crystal & symmetry & theory & remark & net moment [μB per atom] \\
\hline
tetragonal V$_{2}$NbSi & P4$_{2}$/mmc & r2SCAN meta-GGA & the magnetic order is undecided & 0.00 \\
tetragonal Pt$_{2}$SrS$_{3}$ & P4$_{1}$2$_{1}$2 & r2SCAN meta-GGA & - & 0.00 \\
monoclinic In$_{2}$Se$_{5}$ & C2 & r2SCAN+rVV10 & - & 0.00 \\
cubic Al$_{4}$Cu$_{3}$SmO$_{12}$ & Im$\bar{3}$ & r2SCAN+U & 4f moments left out & 0.00 \\
triclinic Ag$_{3}$NOF$_{10}$ & P1 & r2SCAN+rVV10 & - & 0.00 \\
tetragonal TiBiY$_{4}$Te$_{4}$ & I4/m & r2SCAN meta-GGA & - & 0.00 \\
orthorhombic Li$_{6}$BP$_{3}$O$_{8}$ & Imm2 & r2SCAN+rVV10 & - & 0.00 \\
trigonal Mo$_{2}$NbTaC$_{2}$N$_{2}$ & P3m1 & r2SCAN meta-GGA & - & 0.00 \\
hexagonal Zr$_{5}$Sb$_{3}$ & P6$_{3}$/mcm & r2SCAN meta-GGA & the magnetic order is undecided & 0.17 \\
tetragonal GaCu$_{2}$BSe$_{4}$ & I$\bar{4}$ & r2SCAN meta-GGA & - & 0.00 \\
orthorhombic Na$_{3}$PO$_{4}$ & Pmn2$_{1}$ & DFT (PBEsol) & - & 0.00 \\
hexagonal BeScSi & P6$_{3}$/mmc & r2SCAN+rVV10 & - & 0.00 \\
CuZn2AlTe4 & I-4 & r2SCAN+rVV10 & - & 0.00 \\
Tl2Pb2O3 & P21/c & r2SCAN meta-GGA & - & 0.00 \\
rhombohedral Al$_{3}$B$_{4}$ & R$\bar{3}$m & DFT-LDA & - & 0.00 \\
hexagonal V$_{4}$ZnN$_{3}$ & P$\bar{6}$m2 & r2SCAN meta-GGA & - & 0.00 \\
orthorhombic Fe$_{2}$Er$_{3}$C$_{3}$ & Pnma & r2SCAN meta-GGA & 4f moments left out & 0.00 \\
orthorhombic PtZn$_{2}$O$_{4}$ & Imma & r2SCAN meta-GGA & - & 0.00 \\
cubic ReMo$_{2}$W & Fm$\bar{3}$m & r2SCAN meta-GGA & - & 0.00 \\
defect chalcopyrite In$_{2}$HgTe$_{4}$ & I$\bar{4}$ & r2SCAN+rVV10 & - & 0.00 \\
rhombohedral Zn$_{15}$CdCu$_{20}$Mg$_{3}$Ca & R3m & r2SCAN meta-GGA & - & 0.00 \\
orthorhombic ScTh$_{2}$H$_{6}$ & Immm & r2SCAN meta-GGA & - & 0.00 \\
monoclinic Cu$_{3}$YO$_{6}$ & C2/c & r2SCAN+U & - & 0.00 \\
Li2TiO3 & Fddd & r2SCAN+U & - & 0.00 \\
orthorhombic GaZn$_{3}$SbTe$_{3}$ & Pmm2 & r2SCAN+rVV10 & - & 0.00 \\
monoclinic Bi$_{2}$Se$_{3}$ & C2/m & HSE06+D3 & - & 0.00 \\
trigonal GaSiCN & P3m1 & HSE06 hybrid DFT & - & 0.00 \\
orthorhombic GaScYSbO$_{7}$ & Ima2 & r2SCAN meta-GGA & - & 0.00 \\
trigonal ScCsP$_{2}$S$_{6}$ & P312 & r2SCAN+rVV10 & - & 0.00 \\
rhombohedral VAsO$_{3}$ & R$\bar{3}$ & r2SCAN+rVV10 & the magnetic order is undecided & 0.00 \\
orthorhombic Bi$_{7}$Cs$_{3}$ & P2$_{1}$2$_{1}$2$_{1}$ & r2SCAN+rVV10 & - & 0.00 \\
ScHfC2 & R-3m & DFT (PBEsol) & - & 0.00 \\